Calculated properties

- Ca₄Bi₂O (I4/mmm), nitrogen interstitial (Nᵢ): r2SCAN+rVV10, against HSE06's band edges defect's acceptor level, above the valence-band top 0.25 eV, defect's deepest level, from the nearer band edge 0.25 eV
- BeGeN₂ (C222): r²SCAN static permittivity that screens a point charge 9.2
- RaSr₃Ti₄O₁₂ (P4/mmm): r²SCAN formation energy -3.40 eV/atom
- monoclinic La₂NiMnO₆: r2SCAN+U volume 11.7 Å³/atom
- Hf3ZnN (Cmcm): r²SCAN shear modulus 104 GPa, Young's modulus 256 GPa
- Rb₂ZrTe₃ (P2₁/c): HSE06 theoretical band gap 0.80 eV
- LaYIn₆ (P4/mmm): r²SCAN bulk modulus 58 GPa
- Ga₃₂O₄₇Te (C2): B3LYP volume 10.3 Å³/atom
- ZrNb3C4 (R-3m), (01-18) surface: r²SCAN work function 3.48 eV
- Y₃InN (Pm-3m), ion: H, by: interstitial, directions: 1: r2SCAN (on a learned potential's structures, which DFT didn't relax again where its forces were small, with any size correction from that potential's own relaxations) migration barrier for interstitial H along the easiest path 0.52 eV
- ErCuAs2 (P4/nmm), interstitial H: r²SCAN (remark: 4f moments left out) binding energy of one added H atom -0.96 eV, volume that one added H atom takes up 3.6 Å³, change of the cell's net moment with one H atom added 0.00 μB
- Ca₂Rh₃In (R-3m): r²SCAN bulk modulus 110 GPa
- Be₂GeSiP₄ (I-4), (101) surface: r2SCAN+rVV10 surface energy 1.38 J/m2
- Hf₄CN₃ (R-3m): r2SCAN+rVV10 volume 11.8 Å³/atom
- MnCo₇ (Fm-3m): r²SCAN volume 11.2 Å³/atom
- ZrSnO4 (P2/c), start: r²SCAN: G0W0 from r2SCAN least direct gap by G0W0 from r2SCAN 5.80 eV, excess of the least direct gap over the band gap by G0W0 from r2SCAN 0.09 eV
- BaLa₂(Te₃O₈)(TeO₃)₂ (C2/c): r²SCAN magnetic moment 0.00 μB/atom
- Ti₂MnOs (Fm-3m), (221) surface: r²SCAN work function 3.80 eV
- Ba₇CdGa₃₂O₅₆ (C2): HSE06 theoretical band gap 3.92 eV
- Zn₄TeSe₂S (I-42m): r²SCAN formation energy -0.79 eV/atom
- MgGaAlS₄ (I-4), (101) surface: r²SCAN (remark: may be polar) surface energy 0.61 J/m2
- Ba₂InTaO₆ (Fm-3m): r2SCAN (on a learned potential's structures, which DFT didn't relax again where its forces were small, with any size correction from that potential's own relaxations) migration barrier for interstitial H in all three directions 0.476 eV
- Mg₂Te₃O₈ (C2/c): HSE06 theoretical least direct gap 4.96 eV, theoretical band gap with spin-orbit coupling 4.90 eV, density 4.84 g/cm³, energy above competing phases -28 meV/atom
- LaMnGe₂ (P2₁/m): r²SCAN formation energy -0.63 eV/atom
- AgCuZnSnTe₄ (I-4), (110) surface: r2SCAN+rVV10 surface energy 0.49 J/m2
- M-LiTa₃O₈: r2SCAN (on a learned potential's structures, which DFT didn't relax again where its forces were small, with any size correction from that potential's own relaxations) migration barrier for interstitial Cu along the easiest path 0.253 eV
- BiInTe (Pnma): HSE06 theoretical least direct gap 0.96 eV, theoretical band gap with spin-orbit coupling 0.35 eV
- AgRhTe₄ (P2₁/c), slab: large: r²SCAN (remark: −2.51 eV on another face) adsorption energy of O less that of OOH by r2SCAN -1.89 eV
- ThMg₁₆Al₁₂ (I-43m): r²SCAN density 2.70 g/cm³, energy above competing phases 15 meV/atom, cohesive energy 2.69 eV/atom, states at Fermi level 0.42 per eV per atom
- Y₃PtAg₂ (P-3m1), (10-13) surface: r²SCAN surface energy 1.12 J/m2
- ordered In₀.₇₅Al₁.₂₅O₃ (Ia-3d): HSE06 (on a learned potential's structures, which DFT didn't relax again where its forces were small, with any size correction from that potential's own relaxations, and in HSE06's lattice) (remark: here with no correction for the supercell's size) migration barrier for O by vacancies in all three directions, by HSE06 0.95 eV
- CdZn₂Te₃ (Cc), (22-1) surface: r2SCAN+rVV10 surface energy 0.52 J/m2